{"formula": "HT-TiPtGe", "sg": "Pnma", "xc": "r²SCAN", "formation energy per atom [eV/atom]": -0.84}
{"formula": "BiPd2Te2", "sg": "P63/mmc", "xc": "r2SCAN+rVV10", "shear modulus [GPa]": 22.3, "Young modulus [GPa]": 59.4, "lateral contraction ratio ν": 0.33, "crystallographic density Dx [g cm⁻³]": 9.44, "bulk modulus B [GPa]": 57.6, "universal anisotropic index": 0.41}
{"formula": "FeRhSi", "sg": "P4/nmm", "xc": "r²SCAN", "Fermi-level DOS projected onto Fe 3d orbitals (per eV per Fe atom)": 0.41, "Fermi-level DOS projected onto Rh 4d orbitals (per eV per Rh atom)": 0.23, "Fermi-level DOS projected onto Si 3p orbitals (per eV per Si atom)": 0.096}
{"formula": "Rb4NaNi3F12", "sg": "Im-3m", "xc": "r2SCAN+U", "mean atomic volume [Å3/atom]": 13.9}
{"formula": "Sc3Ag2Al", "sg": "P4/mmm", "xc": "r²SCAN", "unscreened Drude plasma frequency ħω_p [eV]": 3.82, "minimum unscreened plasma energy over polarizations [eV]": 2.87, "energy of the lowest plasmon mode [eV]": 12.09, "−ε′/ε″ (633 nm)": 0.27, "solar absorptance at zero transmittance [%]": 44, "T_vis of a 10 nm film [%]": 34}
{"formula": "sodium hexachloroniobate(V) (NaNbCl₆)", "sg": "P2₁/c", "xc": "r2SCAN+rVV10", "band-gap shift per unit pressure [meV/GPa]": -29.0, "theoretical bandgap volume deformation potential αV [eV]": 0.42, "theoretical volume deformation potential of the minimum direct band gap [eV]": 0.27, "bulk modulus B [GPa]": 14.5}
{"formula": "Ag₅Ga₄", "sg": "Immm", "xc": "r²SCAN", "electron occupation of the 4d subshell per silver atom": 9.8, "EF-referenced center of mass of the occupied Ag 4d partial DOS [eV]": -5.24, "electron occupation of the 4s subshell per gallium atom": 1.3, "EF-referenced center of mass of the occupied Ga 4s partial DOS [eV]": -6.00, "electron occupation of the 4p subshell per gallium atom": 2.2, "EF-referenced center of mass of the occupied Ga 4p partial DOS [eV]": -4.00}
{"formula": "V5Si3", "sg": "I4/mcm", "xc": "r²SCAN", "L*": 79, "CIELAB red-green coordinate a*": 0.00, "b*": 2, "chroma in the CIE L*a*b* colour space": 2}